Simulation summary

Within r²SCAN on HSE06 geometries, the Nb_Zr-Cl_O complex in monoclinic zirconium dioxide (charge 0, spin 1, on the O site with 3 Zr at a mean 2.09 Å, about C1 symmetry, nucleus: Nb with 6 O at 2.11 to 2.24 Å and 1 Cl at 2.36 Å, part of the defect and with the most spin) (remark: not checked against measurements) is found to have a ⁹³Nb NQCC of 40.5 MHz. Within r²SCAN with semicore states, an In atom (bonded to 6 O at 2.12 to 2.26 Å) in amorphous In-Ga-Zn-O (In:Ga:Zn = 3:2:1) (melt-quench model no. 4, without defects) (remark: such values missed their lab check, which had only other elements; a learned potential made the glass) is found to have a ¹¹⁵In nuclear quadrupole coupling constant (C_Q) of 211 MHz. the reaction SiCl4* → SiCl3* + Cl* on Ru/Si-terminated CsCl-type RuSi(110) precovered with 12.3 O per nm² (0.97 nm² cell) was studied in r²SCAN+rVV10//rev-vdW-DF2 (remark: the same calculation in rev-vdW-DF2 missed its lab check on clean surfaces' barriers; the layer has a lower arrangement that the search missed; the surface itself rearranges; counts from the reactant's rearranged layer; the search may have missed a lower arrangement of the layer; may include a further rebuilding of the surface; only an estimate, as no saddle converged; DFT didn't follow the whole path), where its energy of the activated complex relative to the reactant in the gas phase equals 1.66 eV. Within RPBE//r²SCAN+rVV10, the reaction C3H8(g) → CH(CH3)2* + H* (dissociative adsorption; CH(CH3)2 goes to the Ga atom and H to the N atom) at two top atoms that face each other across a trough (bare Ga and bare N) on clean GaN (10-10) (1.32 nm² surface cell) (remark: not checked against measurements) is found to have an adsorption energy before reaction, E(adsorbed) − E(separated) of 0.20 eV and a reaction energy relative to the separated reactants of -0.18 eV. An O atom (bonded to 3 In and 1 Zn; 3.60 Å from the defect) at interstitial H (charge +1; as a hydroxyl; nearest metals Zn at 2.5 Å, In at 2.6 Å, In at 2.6 Å, Zn at 2.7 Å and In at 2.8 Å) in amorphous In-Zn oxide (In:Zn = 2:1) was studied in HSE06 on r²SCAN geometries (remark: such values missed their lab check; a learned potential made the glass), where its ¹⁷O NMR quadrupolar coupling parameter C_Q equals 2.93 MHz. SiHCl3* → SiCl3* + H* on the Si-terminated CoSi2(111) surface with 1.8 PF3/nm² preadsorbed (surface cell area 1.12 nm²) was studied in RPBE//rev-vdW-DF2 (remark: DFT didn't follow the whole path), where its energy of the activated complex relative to the reactant in the gas phase equals 1.05 eV and its difference in gas-referenced transition-state energy between the covered and clean surfaces (covered − clean) equals 0.11 eV. a bilayer of PtSSe (S-Pt-Se from the bottom) on SnS2 in AbC CbA stacking (sites lettered from the bottom, anions in capitals, strained to a common lattice) was studied in optB86b-vdW (remark: not checked against measurements; sensitive to the choice of valence shells), where its stacking energy with respect to AbC AcB equals 84.47 meV per unit cell and its vertical separation between the closest atomic planes of neighboring layers equals 3.583 Å. F⁻-induced Si-Ge bond rupture with NH4⁺ present in the SiH(OH)2-GeH3 cluster model of SiGe in aqueous media (associative mechanism, 3 additional explicit waters, preformed etchant complex at 1 mol/L) was studied in ωB97M-V/SMD//B3LYP-D4 (remark: this method missed its lab check), where its product-complex free energy at 25 °C, referenced to the free reactants equals -79.5 kJ mol⁻¹. Within r²SCAN+rVV10, the band of the Al-C stretch of CH3 bonded to Al and Ru (mixed with the Al-O stretch of O bonded to Al and three Ru; the higher in wavenumber of 2 such; one mode per cell) at the reacting site after the step AlMe3 → AlMe2* + Me* on Ru(0001) with a (2×2) O adlayer at quarter-monolayer coverage in hcp hollows (cell area 1.0 nm²) (remark: not checked against measurements; the product may have lower forms) is found to have a surface-normal component of the infrared intensity per cell of 1.2 km/mol. Within RPBE on rescaled rev-vdW-DF2 geometries, atomic B on the TiN(100) surface (1.4 boron atoms per square nanometre, energetically most favourable site) (remark: the same calculation in rev-vdW-DF2 missed its lab check on pure metals) is found to have a reaction energy ΔE of BH3(g) → B(ads) + 3/2 H2(g) (ΔE < 0 exothermic) of 0.94 eV. The Sc_Mg-Li_Mg complex in rocksalt magnesia (charge +1, spin 1/2, about Cs symmetry, nucleus: O with 6 Mg at 2.08 to 2.13 Å, 2.94 Å from the atom with the most spin, mean of 2 alike) was studied in PBEsol on HSE06 geometries (remark: HSE06, which gave the structure, may spread the hole too far), where its isotropic ¹⁷O hyperfine constant A_iso equals -0.69 MHz, its anisotropic ¹⁷O hyperfine coupling constant b (A∥ = a + 2b) equals -5.12 MHz, its ¹⁷O NQCC equals -0.66 MHz and its Voronoi atomic spin population ρ equals 0.032 electrons. Within ωB97M-V/SMD//B3LYP-D4 with 12 explicit outer waters, the aqueous acid–base equilibrium [WO2(H3SiO4)2(H2O)2] ⇌ H⁺ + [WO2(H3SiO4)2(OH)(H2O)]⁻ (ligand, in any protonation state: silicate) (remark: this method missed its lab check; the method's mean absolute error on like measurements is 1.6 log units) is found to have a pKa value at 25 °C of 4.7 and a ΔG°_rxn(25 °C) of 27.0 kJ mol⁻¹. the gas-phase protolysis Ta(CH3)3Cl2 + PH3 → Ta(CH3)2(PH2)Cl2 + CH4 was studied in transition-state theory with Eckart tunneling on PW6B95-D3(BJ)//ωB97X-D3(BJ) (remark: the same calculation in ωB97M-V missed its lab check on rates), where its log₁₀ of the second-order rate constant (cm³ molecule⁻¹ s⁻¹) in the infinite-pressure limit at 100 °C equals -27.1, its log₁₀ of the second-order rate constant (cm³ molecule⁻¹ s⁻¹) in the infinite-pressure limit at 200 °C equals -24.4, its log₁₀ of the second-order rate constant (cm³ molecule⁻¹ s⁻¹) in the infinite-pressure limit at 300 °C equals -22.5 and its log₁₀ of the second-order rate constant (cm³ molecule⁻¹ s⁻¹) in the infinite-pressure limit at 400 °C equals -21.2. Within r2SCAN, a Zn atom (bonded to 4 O; 3.70 Å from the defect) at an O vacancy with one H 3.9 Å away (charge -1; as H on metal; the missing O was bonded to 1 In and 3 Zn; the metals nearest to the vacant site are In at 1.7 Å, Zn at 1.8 Å, In at 2.4 Å, In at 2.5 Å and Zn at 3.2 Å) in amorphous indium-zinc oxide (1:2 In:Zn) (remark: such values missed their lab check; a learned potential made the glass; it may ionize in a larger cell; metals trap two of the electrons, and in HSE06 such forms are almost never as stable as charge +1; includes a lasting rearrangement of the glass; the sign means little, as η is near 1) is found to have a ⁶⁷Zn C_Q of -16.9 MHz and a ηQ of 0.99. Within r2SCAN, an In atom (bonded to 4 O; to 5 O without the defect; 2.47 Å from the defect) at an O vacancy (charge 0; the missing O was bonded to 4 In; nearest metals In at 2.0 Å, In at 2.1 Å, In at 2.5 Å, In at 2.7 Å and Ga at 3.4 Å) in amorphous In-Ga-Zn-O (In:Ga:Zn = 4:1:1) (remark: not checked against measurements; a learned potential made the glass; with the core hole its sign may differ) is found to have a ΔEB(In 1s, initial state) with respect to the pristine-film In average of 0.69 eV and an In 1s BE shift (initial state only, same atom, defective minus pristine) of 0.48 eV. Within ωB97M-V//ωB97X-D3(BJ), the gas-phase dissociative ionization e⁻ + Hf(NMe2)2(OH) → Hf(NMe2)(OH) + NMe2⁺ (rearranged) + 2 e⁻ (remark: not checked against measurements) is found to have a thermochemical threshold Eth(0 K) of 9.39 eV. An O atom (bonded to 1 In and 2 Ga; 2.57 Å from the defect) at an O vacancy holding one H (charge -1; as H on metal; the missing O was bonded to 3 Ga; nearest metals Ga at 1.9 Å, Ga at 2.2 Å, Ga at 2.5 Å, Ga at 2.5 Å and Ga at 2.9 Å) in amorphous indium-gallium oxide (1:2 In:Ga) was studied in r2SCAN (remark: not checked against measurements; a learned potential made the glass; metals trap two of the electrons, and in HSE06 such forms are almost never as stable as charge +1; includes a lasting rearrangement of the glass; without the cell's charged background, about 0.2 eV higher per unit of positive charge; with the core hole its sign may differ), where its ΔEB(O 1s, initial state) with respect to the pristine-film O average equals -0.02 eV and its O 1s BE shift (initial state only, same atom, defective minus pristine) equals 0.38 eV. the Σ9 (221)[1-10] symmetric tilt grain boundary in fcc Ag (pulled along its normal at 0 K with the lateral lattice held, 80-site bicrystal 5.8 Å across at its narrowest with boundaries 14 Å apart, 450 eV cutoff, strain counted from the clean bicrystal's length, tension positive) was studied in PBEsol (remark: a rearranged structure's, as it has already given way in part), where its σnn(ε = 12%) equals 8.4 GPa, its σnn(ε = 15%) equals 9.1 GPa, its σnn(ε = 16.5%) equals 9.6 GPa and its σnn(ε = 17.25%) equals 9.8 GPa. Within rev-vdW-DF2, the band of the symmetric C-H stretch of CH3 bonded to Si (3 modes per cell) at the reacting site before the step O-SiMe3* + SiH2Cl2 → O-SiH2Cl* + SiMe3Cl (earlier: SiMe3(NMe2) binds at O-H and loses NMe2 as HNMe2) on SiO2(101) (α-cristobalite, 4.9 single silanols/nm²) (cell area 1.6 nm²) (remark: such values missed their lab check in r2SCAN+rVV10) is found to have an intensity-weighted band center in the harmonic approximation of 2931 1/cm. Within r²SCAN ΔSCF on r²SCAN+rVV10 geometries, a surface Hf atom (bonded to 4 O and 2 F, and to N of the adsorbate; 0.9 Å below the adsorbate-free surface's top heavy atom; one of 2 alike) beside intact adsorbed HfCp(NMe2)3 on fluorinated monoclinic HfO2(001), with 7.6 bridging F per nm² (coverage 0.95 per nm²) (remark: its lab check passed, but had no case like this; one of several forms of this termination; the surface is metastable, as it has a lower form; less sure for a transition metal in a compound) is found to have a binding energy offset of the hafnium 4f7/2 photoemission peak from the substrate's own peak of -0.05 eV, an initial-state contribution to the substrate-referenced hafnium 4f7/2 binding-energy shift of -0.15 eV and a final-state term of ΔEB(Hf 4f7/2) relative to the substrate peak of 0.10 eV. Within RPBE on r²SCAN geometries, amorphous Ta39Al14N47 with one added Ti atom (relaxation started from the biggest holes in the network, averaged over sites) (remark: not checked against measurements; a learned potential made the glass) is found to have a solution energy relative to bulk Ti of 0.10 eV. Within r²SCAN on r²SCAN+rVV10 geometries, 2H-MoSe2 (P63/mmc) doped on the Se site to Te/(Te + Se) = 6.25% (2.0×10²¹ cm⁻³) (layered bulk, neutral dopants in a periodic supercell, undoped r2SCAN+rVV10 lattice parameters, without SOC) (remark: not checked against measurements) is found to have a conduction valley energy at k = K + 0.25(H − K) relative to the CBM in the undoped host of 0.179 eV, a doping-induced change in the energy of the electron valley at 0.25 along the K→H line above the conduction band edge of 0.075 eV, a depth of the valence valley at K below the valence band edge in the undoped host of 0.323 eV and a shift on doping of the K hole-valley depth below the valence band maximum of -0.018 eV. Within r2SCAN, ZnO in the P63mc structure containing 5.9×10²⁰ molybdenum impurities per cubic centimeter on 1.39% of the zinc lattice positions (non-SOC calculation, ordered array of charge-neutral dopants, undoped r2SCAN cell parameters, dopant point group 3m) (remark: not checked against measurements) is found to have a magnetic moment per impurity atom of 2.03 Bohr magnetons, a spin magnetic moment at the Mo site of 1.64 Bohr magnetons and a magnetic moment on the atoms neighboring Mo of 0.14 Bohr magnetons. Within PBEsol on HSE06 geometries, the V_Ga-In_Ga complex in β-gallium(III) oxide [C2/m] (charge -1, spin 1, on the Ga site with 4 O at a mean 1.84 Å and the Ga site with 6 O at a mean 2.00 Å, about Cs symmetry, nucleus: Ga with 6 O at 1.97 to 2.00 Å, part of the defect, 3.78 Å from the atom with the most spin) (remark: the isotropic part lacks core polarization) is found to have a ⁶⁹Ga isotropic hyperfine coupling of -10.7 MHz and a b(⁶⁹Ga) (axial hf term, A∥ = a + 2b) of 0.34 MHz. A Ga atom (bonded to 4 O; 2.88 Å from the defect) at interstitial H (charge +1; as a hydroxyl; nearest metals Ga at 2.4 Å, Zn at 2.6 Å, Ga at 2.7 Å, Ga at 2.9 Å and Zn at 3.0 Å) in amorphous In-Ga-Zn-O (In:Ga:Zn = 1:3:2) was studied in r2SCAN (remark: such values missed their lab check; a learned potential made the glass), where its C_Q(⁷¹Ga) equals 16.3 MHz and its ηQ equals 0.72. Within rev-vdW-DF2, HN(CH3)2 adsorbed on the (010) surface of NiSi with mixed Ni/Si termination (lattice parameters b < a < c) (remark: this method missed its lab check) is found to have an energy of adsorption (negative = exothermic) of -1.45 eV and a ΔEf (vs. CH4(g), NH3(g), H2(g)) of 0.44 eV. the elementary step Rh(CH2CHCH)(CO)2* + * → Rh(CO)2* + CH2CHCH* on Rh(100) was studied in r²SCAN+rVV10//rev-vdW-DF2 (remark: this method puts whole depositions too far uphill), where its ΔE_rxn (species adsorbed separately) equals -0.33 eV. Within r²SCAN with half a core hole, an O atom (neighbours Ga at 1.87 Å (which has 4 O), Zn at 1.93 Å (4 O), Zn at 2.00 Å (5 O), Zn at 2.01 Å (4 O)) in amorphous gallium-zinc oxide (1:2 Ga:Zn) (undefected host, quenched structure no. 2, broadening width 1 eV, energies corrected to reproduce the experimental peak in ZnO) (remark: not checked against measurements; a learned potential made the glass) is found to have an O K-edge absorption cross section at the 1st of 3 peaks of 0.92 Mb, a σ_peak (O K-edge, 2nd of 3 peaks) of 1.19 Mb and an oxygen K-edge X-ray absorption cross section at peak 3 of 3 of 0.39 Mb. the reaction HCOOH* → HCO* + OH* on Ir(211) precovered with 1.6 (MeCp) per nm² (surface cell area 1.82 nm²) was studied in harmonic transition-state theory on r²SCAN+rVV10//rev-vdW-DF2 (remark: the same calculation in rev-vdW-DF2 missed its lab check on clean surfaces' barriers), where its lg(k_fwd/s⁻¹) at 200 °C equals 7.6, its lg(k_fwd/s⁻¹) at 300 °C equals 8.4, its lg(k_fwd/s⁻¹) at 400 °C equals 8.9 and its log10 of the reverse reaction rate per site in s⁻¹ at unit coverages and 300 °C equals -0.3. Within rev-vdW-DF2, the band of the bend of NH bonded to two Si (mixed with the antisymmetric Si-N stretch of NH bonded to two Si; the higher in wavenumber of 2 such; 2 modes per cell) at the reacting site after the step Mo(CO)6 → Mo(CO)5* + CO on (0001) face of beta-Si3N4 carrying 6.0 NH2 sites and 6.0 NH sites per nm² (cell area 1.5 nm²) (remark: not checked against measurements; the product may have lower forms) is found to have a surface-normal component of the infrared intensity per cell of 23 km/mol. Within r2SCAN, an O atom (bonded to 3 In and 1 Zn; 3.13 Å from the defect) at interstitial H (charge -1; as a hydroxyl; nearest metals Zn at 2.6 Å, In at 2.6 Å, In at 2.9 Å, In at 2.9 Å and In at 3.0 Å) in amorphous In-Ga-Zn-O (In:Ga:Zn = 2:1:2) (remark: such values missed their lab check; a learned potential made the glass; it may ionize in a larger cell; metals trap two of the electrons, and in HSE06 such forms are almost never as stable as charge +1) is found to have a ¹⁷O NMR quadrupolar coupling parameter C_Q of 2.67 MHz and a ηQ of 0.62. Within r2SCAN, an In atom (bonded to 6 O; to 5 O without the defect; 2.43 Å from the defect) at an O vacancy (charge +2; the missing O was bonded to 2 In and 1 Zn; nearest metals In at 2.4 Å, In at 2.4 Å, Zn at 2.7 Å, Zn at 3.0 Å and Zn at 3.4 Å) in amorphous In-Zn oxide (In:Zn = 1:3) (remark: not checked against measurements; a learned potential made the glass; without the cell's charged background, about 0.2 eV higher per unit of positive charge; with the core hole its sign may differ) is found to have a ΔEB(In 1s, initial state) with respect to the pristine-film In average of -0.12 eV and an In 1s BE shift (initial state only, same atom, defective minus pristine) of -0.01 eV.